{"formula": "hexagonal NiSn", "sg": "#194", "case": "on the lattice of PtSn", "xc": "SOGGA", "density of states within about 0.2 eV of the Fermi level [states/eV per atom]": 0.687, "mean Fermi velocity [10⁵ m/s]": 5.616, "largest spin moment on one atom [μB]": 0.000}
{"formula": "ZrN", "sg": "P-62m", "case": "+1.2% biaxial strain in the (0001) plane", "xc": "LDA", "density of states within about 0.2 eV of the Fermi level [states/eV per atom]": 0.690}
{"formula": "tetragonal TiV5Sb2", "sg": "#115", "xc": "SG4", "density of states within about 0.2 eV of the Fermi level [states/eV per atom]": 1.138}
{"formula": "cubic Fe2CoGe", "sg": "#216", "xc": "r2SCAN", "density of states within about 0.2 eV of the Fermi level [states/eV per atom]": 0.673, "mean Fermi velocity [10⁵ m/s]": 3.667, "spin polarisation near the Fermi level [%]": -40.78, "largest spin moment on one atom [μB]": 2.856}
{"formula": "orthorhombic NbW2RuC4", "sg": "#35", "xc": "mBEEF", "density of states within about 0.2 eV of the Fermi level [states/eV per atom]": 0.231}
{"formula": "trigonal Na2MnO2", "sg": "#164", "xc": "r2SCAN", "density of states within about 0.2 eV of the Fermi level [states/eV per atom]": 0.437, "spin polarisation near the Fermi level [%]": 82.51, "largest spin moment on one atom [μB]": 3.907}
{"formula": "orthorhombic Ca2AlSi3", "sg": "#44", "xc": "HISS", "density of states within about 0.2 eV of the Fermi level [states/eV per atom]": 0.270}
{"formula": "tetragonal La3ZnCd2", "sg": "#123", "case": "on the lattice of La3ZnIn2", "xc": "HSE06", "density of states within about 0.2 eV of the Fermi level [states/eV per atom]": 0.914}
{"formula": "Hf2Mo2CN3", "sg": "P4/mmm", "xc": "LDA", "density of states within about 0.2 eV of the Fermi level [states/eV per atom]": 0.535}
{"formula": "hexagonal Hf4Al3", "sg": "#191", "xc": "optB88-vdW", "density of states within about 0.2 eV of the Fermi level [states/eV per atom]": 0.430}
{"formula": "tetragonal PdPt2Al3", "sg": "#123", "xc": "rev-vdW-DF2", "density of states within about 0.2 eV of the Fermi level [states/eV per atom]": 0.315}
{"formula": "cubic HfCuZn2", "sg": "#216", "xc": "optB86b-vdW", "density of states within about 0.2 eV of the Fermi level [states/eV per atom]": 0.337, "mean Fermi velocity [10⁵ m/s]": 7.042}
{"formula": "orthorhombic Ta2PtPd", "sg": "#65", "case": "+1.5% biaxial strain in the (001) plane, other dimensions held", "xc": "WC", "density of states within about 0.2 eV of the Fermi level [states/eV per atom]": 0.662, "mean Fermi velocity [10⁵ m/s]": 5.289}
{"formula": "L10 manganese aluminum", "case": "+1% uniaxial strain along [100]", "experiment": "unstrained MnAl (τ, P4/mmm): ordered moment 1.94 μB (for Mn)", "xc": "HSE06", "density of states within about 0.2 eV of the Fermi level [states/eV per atom]": 0.341, "spin polarisation near the Fermi level [%]": -42.96, "largest spin moment on one atom [μB]": 3.934}
{"formula": "cubic LaPt4Zn", "sg": "#216", "xc": "r2SCAN+D3(BJ)", "density of states within about 0.2 eV of the Fermi level [states/eV per atom]": 0.332}
{"formula": "SrRu2GeAs", "sg": "I4mm", "xc": "LDA", "density of states within about 0.2 eV of the Fermi level [states/eV per atom]": 0.490}
{"formula": "CePdP", "sg": "P63/mmc", "xc": "PBEsol+SOC", "density of states within about 0.2 eV of the Fermi level [states/eV per atom]": 2.701, "largest spin moment on one atom [μB]": 0.682, "largest orbital moment on one atom, in size [μB]": 0.497}
{"formula": "hexagonal HfTaAlC", "sg": "#187", "xc": "PBEsol", "density of states within about 0.2 eV of the Fermi level [states/eV per atom]": 0.329, "shear modulus (Hill average) [GPa]": 120.2, "Young's modulus (Hill average) [GPa]": 293.9, "elastic constant C11 [GPa]": 336.6, "elastic constant C12 [GPa]": 95.12, "elastic constant C13 [GPa]": 108.3}
{"formula": "ScZrW4", "sg": "F-43m", "case": "-0.75% biaxial strain in the (111) plane", "xc": "vdW-DF3-opt2", "density of states within about 0.2 eV of the Fermi level [states/eV per atom]": 0.669, "energy relative to the unstrained cell [meV/atom]": 2.259, "mean in-plane stress, positive in tension [GPa]": -2.655}
{"formula": "orthorhombic ordered Hf0.25Ti0.75N", "sg": "#25", "xc": "LDA", "density of states within about 0.2 eV of the Fermi level [states/eV per atom]": 0.343}
{"formula": "hexagonal Ru2N", "sg": "#194", "xc": "LDA", "density of states within about 0.2 eV of the Fermi level [states/eV per atom]": 0.862}
{"formula": "CsCl-type ruthenium monosilicide", "xc": "GW (G₀W₀@PBEsol)", "density of states within about 0.2 eV of the Fermi level [states/eV per atom]": 0.143}
{"formula": "hexagonal Cu3Sn", "sg": "#194", "case": "-1% biaxial strain in the (0001) plane", "xc": "WC", "remark": "doubtful", "density of states within about 0.2 eV of the Fermi level [states/eV per atom]": 0.291}
{"formula": "orthorhombic TaRhPt", "sg": "#44", "xc": "AM05", "density of states within about 0.2 eV of the Fermi level [states/eV per atom]": 0.674, "mean Fermi velocity [10⁵ m/s]": 4.627, "Drude plasma energy (mean over directions) [eV]": 5.211, "resistivity times mean free path, ρλ (mean over directions) [10⁻¹⁶ Ω m²]": 9.698}
{"formula": "Ca2Cu2PAs", "sg": "P-6m2", "xc": "WC+SOC", "density of states within about 0.2 eV of the Fermi level [states/eV per atom]": 0.155}
{"formula": "tetragonal Lu2ZrIn", "sg": "#123", "case": "on the lattice of Sc2ZrIn", "xc": "PBEsol", "density of states within about 0.2 eV of the Fermi level [states/eV per atom]": 0.946}
{"formula": "hexagonal MnPd5", "sg": "#189", "case": "+6.75% shear strain between [1-100] and [11-20]", "xc": "PBEsol+SOC", "remark": "not the ground state", "density of states within about 0.2 eV of the Fermi level [states/eV per atom]": 1.208, "largest spin moment on one atom [μB]": 3.840, "largest orbital moment on one atom, in size [μB]": 0.014}
{"formula": "cubic TaOs2In", "sg": "#225", "xc": "PBEsol", "density of states within about 0.2 eV of the Fermi level [states/eV per atom]": 0.062}
{"formula": "tetragonal AgCuZnGeTe4", "sg": "#82", "case": "-1.5% biaxial strain in the (001) plane", "xc": "r2SCAN+SOC", "density of states within about 0.2 eV of the Fermi level [states/eV per atom]": 0.063}
{"formula": "Re2SSeTe2", "sg": "P3m1", "xc": "LDA", "density of states within about 0.2 eV of the Fermi level [states/eV per atom]": 0.909, "largest spin moment on one atom [μB]": 0.000}
{"formula": "hexagonal HfTaB4", "sg": "#191", "case": "on the lattice of HfZrB4", "xc": "revTPSS", "density of states within about 0.2 eV of the Fermi level [states/eV per atom]": 0.238}
{"formula": "1T-titanium(IV) selenide", "sg": "#164", "case": "+1.2% uniaxial strain along [1-100]", "xc": "HSE06+D3(BJ)", "density of states within about 0.2 eV of the Fermi level [states/eV per atom]": 0.093}